First-principles data

HSE06 gives SnO in Pmn21 (+2% biaxial strain in the (001) plane, other dimensions held) a calculated band gap of 2.23 eV. In experiments on unstrained SnO (P4/nmm), the band gap is 0.7 eV (indirect, approximate).